At the r²SCAN level, the (11-20) ZnNbF6 surface (space group P312) (7.5 Å thick film) shows a density of states within about 0.2 eV of the Fermi energy of 0.772 states/eV per atom.
According to MS1, a neutral Zr vacancy (V_Zr) (14-fold site) in Zr3Pd5 (space group P4/mmm) (Zr-rich limit, 32-atom supercell) (remark: doubtful: it includes the strain energy of another functional's geometry) has an E_f of 3.45 eV.